Within r2SCAN meta-GGA, an O atom (bonded to 2 In and 1 Ga; to 3 In and 1 Ga without the defect; 2.74 Å from the defect) at an O vacancy holding two H (charge +2; as one H on metal and a hydroxyl; the missing O was bonded to 2 In and 2 Ga; nearest metals Ga at 2.0 Å, In at 2.2 Å, Ga at 2.2 Å, In at 2.7 Å and Ga at 3.4 Å) in amorphous In-Ga oxide (In:Ga = 3:1) (remark: not checked against measurements; a learned potential made the glass; without the cell's charged background, about 0.2 eV higher per unit of positive charge; with the core hole its sign may differ) is found to have an O 1s XPS binding energy shift (initial-state approximation) referenced to the mean of all O sites in the defect-free film of -0.15 eV and an O 1s binding energy shift in the initial-state approximation, relative to the same atom without the defect of 0.18 eV.
Within HISS, a Cu(Si) center in α-quartz silicon(IV) oxide [P3221, trigonal] (total spin moment of 2 μB in the -1 charge state and 1 μB in the -2 charge state) (remark: this method missed its lab check) is found to have a (-/2-) thermodynamic transition level above the valence band edge of 4.76 eV and a (-/2-) thermodynamic transition level below the conduction band edge of 4.21 eV.
the [CoF(H2O)5]²⁺ complex in water (octahedral coordination, spin singlet) was studied in ωB97M-V/SMD//B3LYP-D4 with no outer waters, where its HOMO energy equals -12.434 eV, its LUMO energy (may be a diffuse state) equals -1.169 eV, its ΔE_solv (continuum model) equals -1010.8 kJ mol⁻¹ and its total dipole moment (COM origin) equals 7.07 D.
the reaction ZnCl2(AsH3)(g) + e⁻ → ZnCl2⁻(g) + AsH3⁺(g) + e⁻ was studied in CCSD(T)//ωB97X-D3(BJ) (remark: not checked against measurements), where its 0 K thermochemical threshold energy equals 8.95 eV.
A Te(C) center in carbon [Fd-3m, cubic] (1E20 defects/cm3, defect charge -1 e, 1 unpaired e⁻, Te relaxed away from the ideal site, free-carrier scattering not included) was studied in r²SCAN + T-matrix and Boltzmann transport (remark: this method missed its lab check on dopants that give free carriers; leaves out scattering by the defect's spin or reorientation), where its lattice thermal conductivity at 300 K with a boundary scattering length of 20 nm equals 53.8 W/(m K), its lattice thermal conductivity at 300 K with a boundary scattering length of 100 nm equals 118 W/(m K) and its lattice thermal conductivity at 300 K with a boundary scattering length of 1000 nm equals 180 W/(m K).
one Mn atom on suspended single-layer 1H-MoTe2 containing one Mo vacancy was studied in rev-vdW-DF2 on r²SCAN+rVV10 geometries (remark: not checked against measurements; a trap on the path costs more to leave; leaving the opening costs more), where its energy barrier for passing through the monolayer from the landing site equals 0.43 eV.
Within r²SCAN+rVV10, AlN (wurtzite), Be content 8.33% and Sn content 8.33% of cation sites (fully relaxed, single Al40Be4Sn4N48 SQS) is found to have an average Born effective charge of Al perpendicular to the c axis of 2.54 e, a mean Born effective charge of aluminum parallel to the c axis of 2.71 e, an average Born effective charge of Be perpendicular to the c axis of 1.82 e, a mean Born effective charge of beryllium parallel to the c axis of 1.88 e, an average Born effective charge of Sn perpendicular to the c axis of 3.19 e and a mean Born effective charge of tin parallel to the c axis of 3.43 e.
[Pd(H2O)4]²⁺(aq) + C3H4N2(aq) ⇌ [Pd(C3H4N2)(H2O)3]²⁺(aq) + H2O (ligand, in any protonation state: pyrazole) was studied in LC-ωPBE-D3(BJ)/SMD//B3LYP-D4 with no outer waters (remark: the same calculation in ωB97M-V/SMD missed its lab check; the method's mean absolute error on like measurements is 8.8 log units), where its base-10 logarithm of the binding constant K at 25 °C equals 11.7.
Within r2SCAN meta-GGA, Se_N at the perfect basal screw dislocation in gallium mononitride [P63mc, hexagonal] (Burgers vector 1/3⟨11-20⟩, line along ⟨11-20⟩, core structure: shuffle set, in the middle of a six-membered ring, one defect per 12.7 Å of line) (remark: this method missed its lab check in Si) is found to have a segregation energy to the dislocation for charge state +1, sign chosen so that positive means attraction of 1.14 eV.
Within r²SCAN+rVV10, a free-standing (011) film of 12 cation layers cut from polar orthorhombic (Pca21) HfO2 (polar axis c, with 1 × (F⁻ added on the positive face and O replaced by F on the negative face) per 37 Å² cell) (remark: not checked against measurements; the k-mesh can miss a band edge) is found to have an ionization potential E_vac − E_VBM at the positively polarized surface of 8.21 eV, an ionisation potential at the negatively polarised face of 5.95 eV, an E_vac − E_CBM at the positive polar face of 4.15 eV, an EA of the negatively polarized surface of 1.88 eV and a calculated Eg (counting any surface states) of 4.06 eV.
Within r2SCAN meta-GGA, V_O with added N near the a-Al2O3/a-InGaZnO4 interface (depth in a-Al2O3 = 0.6 Å, relative to interface 1) (remark: one site in one model; a lower structure may be missing; includes a wider rearrangement of the stack; not checked against measurements) is found to have a passivation reaction energy referenced to N2 molecules, with the Fermi level at mid-gap of amorphous InGaZnO4 (negative = exothermic) of 3.66 eV and a passivation reaction energy with NH3 as source and 3/2 H2 as by-product, EF at mid-gap of amorphous InGaZnO4 (negative if exothermic) of 4.65 eV.
Within HSE06 on r²SCAN geometries, a Zn atom (bonded to 5 O at 1.94 to 2.19 Å) in amorphous gallium zinc oxide with an atomic Ga:Zn ratio of 1:1 (melt-quench model no. 2, without defects) (remark: such values missed their lab check; a learned potential made the glass) is found to have a ⁶⁷Zn NQCC (C_Q) of 9.5 MHz.
the gas-phase silylation reaction Al(CH3)3 + SiH4 → Al(SiH3)(CH3)2 + CH4 was studied in PW6B95-D3(BJ)//ωB97X-D3(BJ) (remark: not checked against measurements), where its ΔrH(298 K) equals -7.8 kJ mol⁻¹.
Within DFT (PBEsol), polar orthorhombic (Pca21) Hf0.5Zr0.5O2 with Ge on 9.38% of the cation sites (mechanically free, single Zr15Hf14Ge3O64 SQS, monodomain, long axis as 1, polarization as 3, sign of P taken from the fluorite reference) (remark: not checked against measurements; uncertain, as one strain is very soft) is found to have a piezoelectric tensor component d33 of -2.3 pm/V, a piezoelectric tensor component d31 of -7.2 pm/V, a piezoelectric tensor component d32 of -1.7 pm/V, a piezoelectric tensor component d15 of -9.1 pm/V and a piezoelectric tensor component d24 of 14.1 pm/V.
An F atom (in F4W; bonded to W, and to Ti of the surface; one of 2 alike) of reacted WF6 (split into F4W (on Si and Ti), F (on Si and Ti) and F (on Ti)) on TiSi2(001) (Strukturbericht C54, clean surface) (at a coverage of 0.64/nm²) was studied in RPBE ΔSCF on r²SCAN+rVV10 geometries (remark: not checked against measurements; the thin slab distorts; the surface is metastable, as it has a lower form; other products may be lower), where its BE(F 1s) + Φ(adsorbate-free surface) − BE(F 1s, F bonded to W in WF6 gas) equals -4.23 eV.
Within r2SCAN meta-GGA, interstitial Ru in alpha-quartz GeO2 [P3121] (remark: the spin is unsure; a lower state may be missing) is found to have an unpaired electron number in the q = +5 state of 3, an unpaired electron number in the q = +2 state of 0.0, an unpaired electron number in the q = +1 state of 1, an unpaired electron number in the q = 0 state of 0.0, a Ru site-projected magnetic moment inside the PAW augmentation sphere, defect charge +5 of 1.95 μ_B and a Ru site-projected magnetic moment inside the PAW augmentation sphere, defect charge +1 of 0.89 μ_B.
the surface step CH2CHCHCH2* + O* → CH2CHCHCH* + OH* on the (111) face of rhodium was studied in RPBE//rev-vdW-DF2 (remark: not checked against measurements), where its reaction energy for separately adsorbed reactants and products equals 0.34 eV.
Within r²SCAN+rVV10, butanoic acid adsorbed on bare TiN(100) slab (1.16 nm² surface unit cell) (remark: not checked against measurements) is found to have an E_ads of the molecule (negative = bound) of -1.34 eV.
Within LAK + Landauer transport, a Σ = 13 (320)[001] symmetrical tilt grain boundary decorated with silicon in face-centred cubic Cu (replacing Cu, 1.45 solute atoms per nm²) (remark: the same calculation in r2SCAN missed its lab check on pure metals' clean boundaries; may not be converged) is found to have a solute-induced increase in specific grain boundary resistance of 0.079 fΩ m², an ASR (area-specific resistance) of 0.199 fΩ m², a mean reflection coefficient for electrons of 18.8 % and an areal Landauer conductance of 0.9447 ×10¹⁵ S/m².
The reaction Si-H + H2 → Si-H + H2 of one molecule with one Si-H bond in a-SiCN:H with 39 at.% H (modeled as Si36N22C28H54) (scissile bond 1.48 Å, one site picked for a low-lying TS, Si reaction center bound to 1 H and 3 C, departing H bound to 1 Si) was studied in r²SCAN on r²SCAN+rVV10 geometries (remark: not checked against measurements; the glass is a bond-switching model), where its energy of the pre-reaction complex relative to the gas-phase molecule and the bare glass equals 0.29 eV.
gaseous SF⁺ (triplet, cation of: sulfur monofluoride) was studied in ωB97X-D3(BJ), where its S-F internuclear distance equals 1.506 angstrom.
The reaction [C5H7O2]* + Ru(PhEt)(Et-chd) → [C5H7O2]Ru(PhEt)* + Et-chd (Ru(PhEt)(Et-chd) = (1-ethyl-1,4-cyclohexadiene)(ethylbenzene)ruthenium) at a full inhibitor layer of acetylacetone (enol) (bound by Hacac + NH2* → C5H7O2* + NH3; 3.4 per nm²) on amorphous Si3N4, surface groups: 4.3 NH2/nm² + 4.3 NH/nm² (1.16 nm² surface unit cell) was studied in HSE06-D3(BJ)//r²SCAN+rVV10 (remark: not checked against measurements; from a constrained structure, not a true saddle; its edge-sharing tetrahedra may be unusually reactive; one patch of a glass that a learned potential made; the products lie above the transition state; the slab has a lower form), where its transition-state energy relative to the separated reactants equals 1.42 eV.
interstitial Li in H-free amorphous SiOC at 9% C (EF = Eg/2 above the VBM) was studied in PBEsol on r²SCAN geometries (remark: not checked against measurements; the glass is a bond-switching model), where its equilibrium charge state equals 1 e.
the gas-phase abstraction NbCl5 + H → NbCl4 + HCl was studied in ωB97M-V//ωB97X-D3(BJ) (remark: this method missed its lab check on activation energies), where its H(TS) − H(separated reactants) at 298 K on the doublet (S = 1/2) surface equals 14.9 kJ mol⁻¹.
Within binary-encounter-Bethe (BEB) theory on Hartree-Fock orbitals with an ωB97M-V threshold, gaseous AlF3(PMe3) (name: trifluoro(trimethylphosphine)aluminium) (remark: not checked against measurements) is found to have an electron-impact TICS at 100 eV of 15.4 Å², an electron-impact TICS at 200 eV of 12.9 Å², an electron-impact TICS at 500 eV of 7.97 Å² and an electron-impact TICS at 1000 eV of 4.93 Å².
MoO2Cl2 adsorbed on a full inhibitor layer of aniline (bound by aniline + OH* → C6H6N* + H2O; 4.3 per nm²) on a-InGaZnO4 with an OH site density of 6.9 sites/nm² (1.16 nm² surface unit cell) was studied in optB88-vdW//r²SCAN+rVV10 (remark: not checked against measurements; one patch of a glass that a learned potential made; the slab has a lower form), where its E_ads of the molecule (negative = bound) equals -0.73 eV.
The reaction SiH2I2 → SiHI* + H* + I* (in which further bonds part too) on bare (110) face of tungsten (1.13 nm² surface unit cell) was studied in RPBE//r²SCAN+rVV10 (remark: not checked against measurements; other bonds change too), where its ΔE, separated reactants → adsorbed products equals -3.66 eV.
CaCu4In [F-43m, cubic] ((001) single crystal, in-plane transport perpendicular to [110], fully diffuse surface scattering (p = 0)) was studied in r²SCAN + a Boltzmann size-effect model (remark: not checked against measurements; its bulk resistivity comes from a calculation that missed its lab check), where its electrical resistivity as a 5 nm thin film at 295 K equals 22.2 micro-ohm cm, its electrical resistivity as a 10 nm thin film at 295 K equals 18.7 micro-ohm cm and its electrical resistivity as a 20 nm thin film at 295 K equals 16.6 micro-ohm cm.
Within LAK on r²SCAN geometries, a Zn atom (bonded to 4 O; 3.82 Å from the defect) at an O vacancy (charge 0; the missing O was bonded to 1 In, 2 Ga and 1 Zn; nearest metals In at 1.4 Å, Ga at 1.8 Å, Zn at 2.5 Å, Ga at 2.5 Å and Ga at 3.5 Å) in amorphous mixed oxide of indium, gallium and zinc in the atomic proportions 1:2:1 (remark: such values missed their lab check; a learned potential made the glass) is found to have a ⁶⁷Zn NQCC (C_Q) of -22.3 MHz.
Within r2SCAN meta-GGA, about 5 Å of melt-quenched TiN sandwiched between fcc Cu(111) contacts (mean of 3 small samples, listed from the bottom up, close-packed rows parallel, the two leads aligned) (remark: this method missed its lab check; a learned potential made the glass; the film has reacted with the leads; it has moments that may be an artifact) is found to have a minimum rigid work of separation over all cuts of 1.99 J/m^2 and a W_sep (relaxed) at the weakest rigid cut of 1.44 J/m^2.
Within rev-vdW-DF2, the transition state for inward diffusion of C at CoSi(100) with mixed Co/Si termination (1.3 C/nm², most stable surface site ↔ most stable subsurface site within the top 2.15 Å) is found to have a vertical offset of C above the highest atoms of the clean substrate of -0.98 angstrom, a C–Co nearest-neighbour distance of 1.88 angstrom, a C–Si nearest-neighbour distance of 1.99 angstrom and an AIM atomic charge q_C of -1.50 e.
Within r²SCAN+rVV10, m-ZrO2 (space group P21/c) with substitutional V at 12.5% of cation sites and N at 6.25% of anion sites (fully relaxed, single Zr28V4O60N4 SQS) (remark: not checked against measurements) is found to have a VRH bulk modulus of 200 GPa and a shear modulus (Voigt–Reuss–Hill average) of 82 GPa.